{"formula": "the reaction Co(CH2CCH2)(CO)* → Co(CH2CCH2)* + CO* on Co(0001)", "xc": "optB88-vdW//rev-vdW-DF2", "remark": "the same calculation in rev-vdW-DF2 missed its lab check", "ETS − EIS, with the adsorbed reactant as initial state [eV]": 0.44}
{"formula": "elementary step Ni(CH2CHCH2)(CH2CHCH)* → Ni(CH2CHCH2)* + CH2CHCH* on NiSi(111) with mixed Ni/Si termination", "xc": "r²SCAN+rVV10//rev-vdW-DF2", "remark": "the same calculation in rev-vdW-DF2 missed its lab check", "ETS − EIS, with the adsorbed reactant as initial state [eV]": 0.02}
{"formula": "reaction Mo((CH3)3CN)2(N(CH3)2)2* → Mo((CH3)3CN)2(N(CH3)2)* + N(CH3)2* on Si-terminated hexagonal MoSi2(10-11)", "xc": "RPBE//rev-vdW-DF2", "remark": "the reactant is unbound in this method, so this means little", "ETS − EIS, with the adsorbed reactant as initial state [eV]": 0.00}
{"formula": "C5H7O2* (acac) → CH3CCHC(CH3)O* + O* on mixed Al/Ir-terminated IrAl(110)", "case": "acac: acetylacetonate", "xc": "r²SCAN+rVV10//rev-vdW-DF2", "remark": "the same calculation in rev-vdW-DF2 missed its lab check", "ETS − EIS, with the adsorbed reactant as initial state [eV]": 0.38}
{"formula": "reaction Ni(dmap)* → Ni* + dmap* on Ni-terminated δ-Ni2Si(100) (axes b < a < c)", "case": "dmap: 1-dimethylamino-2-propoxide", "xc": "RPBE//rev-vdW-DF2", "ETS − EIS, with the adsorbed reactant as initial state [eV]": 1.25}
{"formula": "CH2NC dissociation into CH2 and CN on the Si-terminated (011) surface of MnP-type RhSi (lattice axes b < a < c)", "xc": "rev-vdW-DF2", "remark": "this method missed its lab check", "ETS − EIS, with the adsorbed reactant as initial state [eV]": 1.41}
{"formula": "H-H bond scission in adsorbed H2 to give 2 H* on Mo(111)", "xc": "rev-vdW-DF2", "remark": "this method missed its lab check", "ETS − EIS, with the adsorbed reactant as initial state [eV]": 0.10, "Ea,app (from the gas-phase reactant) [eV]": -0.12}
{"formula": "reaction Rh(acac)(cod)* → Rh(cyclo[CH2CH2CHCHCH2CHCHCH])(acac)* + H* on Rh(111) precovered with 10.2 Si per nm²", "case": "1.57 nm² cell, acac: acetylacetonate, cod: 1,5-cyclooctadiene", "xc": "rev-vdW-DF2", "remark": "this method missed its lab check on clean surfaces' barriers; a bond is so stretched that an adsorbate may be little more than its pieces; an adsorbed state may be short-lived; the barrier may be far too high, as the path may not begin at the reactant's lowest pose; the surface itself rearranges; only an estimate, as no saddle converged", "ETS − EIS, with the adsorbed reactant as initial state [eV]": 1.33}
{"formula": "HN(CH3)2* → N(CH3)2* + H* on the Si-terminated Mo3Si(110) surface", "xc": "optB88-vdW//rev-vdW-DF2", "remark": "the same calculation in rev-vdW-DF2 missed its lab check", "ETS − EIS, with the adsorbed reactant as initial state [eV]": 1.21, "Ea,app (from the gas-phase reactant) [eV]": -0.05}
{"formula": "conversion of the ring species cyclo[CCCH2CH2CCCH2CH]* to cyclo[CCCH2CHCCCHCH2]* with release of H* onto Ir(211)", "xc": "optB88-vdW//rev-vdW-DF2", "remark": "the same calculation in rev-vdW-DF2 missed its lab check", "ETS − EIS, with the adsorbed reactant as initial state [eV]": 0.87}
{"formula": "cleavage of hydrogen from surface-bound SiHCl2, with SiCl2 and H both staying adsorbed, on C54-TiSi2(111) terminated by silicon", "xc": "r²SCAN+rVV10//rev-vdW-DF2", "remark": "the same calculation in rev-vdW-DF2 missed its lab check", "ETS − EIS, with the adsorbed reactant as initial state [eV]": 0.29}
{"formula": "reaction tmeda* → CH3N(CH3)CH2CHN(CH3)CH3* + H* on Si-terminated CoSi2(111)", "case": "tmeda: tetramethylethylenediamine", "xc": "optB88-vdW//rev-vdW-DF2", "remark": "the same calculation in rev-vdW-DF2 missed its lab check", "ETS − EIS, with the adsorbed reactant as initial state [eV]": 1.26, "Ea,app (from the gas-phase reactant) [eV]": -0.43}
{"formula": "the reaction Ru(EtCp)* → Ru* + (EtCp)* on Ru(10-15)", "xc": "optB88-vdW//rev-vdW-DF2", "remark": "the same calculation in rev-vdW-DF2 missed its lab check", "ETS − EIS, with the adsorbed reactant as initial state [eV]": 1.05}
{"formula": "surface reaction AlI(ads) → Al(ads) + I(ads) on Al/Rh-terminated RhAl(110)", "xc": "optB88-vdW//rev-vdW-DF2", "remark": "the same calculation in rev-vdW-DF2 missed its lab check", "ETS − EIS, with the adsorbed reactant as initial state [eV]": 0.46, "Ea,app (from the gas-phase reactant) [eV]": -2.57}
{"formula": "CNH2(a) → NH2(a) + C(a), HfN(100), Hf/N termination", "xc": "rev-vdW-DF2", "remark": "this method missed its lab check; the program warned about an electronic state", "ETS − EIS, with the adsorbed reactant as initial state [eV]": 0.53}
{"formula": "reaction Al(N(CH3)2)* → Al* + N(CH3)2* on Al/Ni-terminated NiAl(110) precovered with 6.4 O per nm²", "case": "supercell area of 0.94 nm²", "xc": "optB88-vdW//rev-vdW-DF2", "remark": "the same calculation in rev-vdW-DF2 missed its lab check on clean surfaces' barriers; the surface itself rearranges; the search may have missed a lower arrangement of the layer", "ETS − EIS, with the adsorbed reactant as initial state [eV]": 1.36, "reverse activation barrier from the separately adsorbed products [eV]": 0.67, "ΔΔE_TS (covered − clean, each vs. gas phase) [eV]": -0.57}